First-principles data

Formula; Symmetry; Case; Functional; Remark; Electron effective mass m* [mₑ]; experiment
tetragonal CdS (cadmium sulfide); I-4m2; on the lattice of MnS; r2SCAN meta-GGA; doubtful; 0.17; unstrained CdS (P63mc): electron mass 0.2 m_e (300 K)